formula  symmetry  theory  r2SCAN gap with SOC [eV]
Ba(NO3)Cl  Pnma  r²SCAN with spin–orbit coupling  3.72